1. interstitial B at the coincidence interface of C54 TiSi2(001) with N-terminated wurtzite AlN(000-1), most stable site, one solute atom per 0.79 nm², matched at 4:9 surface cells, rotated by 0.1°, AlN strained by 2.5% and 1.9%, with a the shortest axis and c the longest: r²SCAN (remark: an idealized interface, with no sites tried inside the AlN) closest B-Si separation at the solute atom 2.02 Å, closest B-Ti separation at the solute atom 2.66 Å, Bader charge on the B solute atom -2.04 e, Voronoi volume of the B solute 12.0 Å³